DFT results

compound & symmetry & case & functional & remark & result \\
\hline
BaMnZnF6 & P312 & - & SCAN & - & max. atomic spin moment m$_s$ 4.613 μB \\
monoclinic GdO$_2$ & C2/m & - & LDA+U+SOC & - & max. atomic spin moment m$_s$ 6.809 μB; maximum absolute local orbital moment 0.014 μB \\
tetragonal La$_2$Mn$_2$O$_3$Se$_2$ & I4/mmm & (100) surface plane, 4.0-Å-thick slab & WC & not the ground state & max. atomic spin moment m$_s$ 4.464 μB \\
triclinic K$_3$ReC$_4$N$_4$O$_2$ & P-1 & neutral oxygen vacancy (V$_{\mathrm{O}}$), 28-atom simulation cell & r2SCAN meta-GGA & doubtful: the result may have an error that comes from the set-up or the analysis & max. atomic spin moment m$_s$ 0.451 μB \\
tetragonal EuMg$_2$H$_6$ & P4/mmm & - & r2SCAN+SOC & - & max. atomic spin moment m$_s$ 6.510 μB; maximum absolute local orbital moment 0.162 μB \\
tetragonal Tl$_2$MnSiSe$_4$ & I-42m & - & TASK & not the ground state & max. atomic spin moment m$_s$ 4.521 μB \\
CaRuO3 & R-3c & (11-20) surface, 8.2 Å film & HSE06 hybrid DFT & - & max. atomic spin moment m$_s$ 1.230 μB \\
Mn3Ga4 & R-3m & (10-11) surface, 3.5 Å film & DFT (PBEsol) & - & max. atomic spin moment m$_s$ 3.333 μB \\
orthorhombic GdLuO$_3$ & Pnma & (001) surface plane, 5.6-Å-thick slab & HISS & - & max. atomic spin moment m$_s$ 6.943 μB \\
α-GeTe & R3m & Fe substituting for Ge, 12.5% Fe & r2SCAN meta-GGA & - & max. atomic spin moment m$_s$ 3.408 μB \\
rhombohedral CsCrSe$_2$ & R-3m & (11-20) surface plane, 5.8-Å-thick slab & HSE06 hybrid DFT & - & max. atomic spin moment m$_s$ 3.360 μB \\
triclinic MnAs$_2$F$_{12}$ & P-1 & - & HSEsol & - & max. atomic spin moment m$_s$ 4.472 μB \\